Simulation summary

1. Al₄AsP₃ [Pm, No. 6]: GGA-PBE mean distance from P to its 4 nearest neighbours 2.384 Å, mean distance from As to its 4 nearest neighbours 2.442 Å